Calculations on Al5LiSe8 in P-42m with r2SCAN yield a r2SCAN gap without the coupling of 2.29 eV.

Calculations on In4IrPd2 in I4/mmm with r2SCAN yield an interband ε2 (3 eV) of 12 and an interband ε2 (5 eV) of 8.0.

Calculations on CoPd2Te4 in C2/m with r2SCAN yield a resistivity times mean free path along worst axis of 25.9 ×10⁻¹⁶ Ω m².

Calculations on Cu2Sb-type MnAlGe in P4/nmm with r2SCAN yield a log moment slope with log volume of 1.51 and a hydrostatic bulk modulus of 109 GPa.

With r2SCAN, we obtain for Au3In4SnSr2 in P-4m2 a computed band gap with spin-orbit coupling of 0.00 eV.

With r2SCAN shifted to the HSE06 gap+SOC, we obtain for BiLaO2Te in I4mm a computed onset above band gap of 0.24 eV, an onset of direct absorption at 10 per μm of 1.63 eV, a direct absorption at 589 nm of 14 per μm and an efficiency of an ideal solar cell 0.5 μm thick by direct absorption of 24.5 %.

Calculations on Ba2C2Rh in P-3m1 with r2SCAN yield a field gradient Vzz (C) of -4.42 ×10²¹ V/m² and a field gradient's asymmetry (C) of 0.00.

With r2SCAN+rVV10, we obtain for Cs2Li2USe4 in C2/m a mean Bader basin volume (Cs) of 37.8 Å³, a mean Bader basin volume (Li) of 3.7 Å³, a mean Bader basin volume (U) of 21.1 Å³ and a mean Bader basin volume (Se) of 39.4 Å³.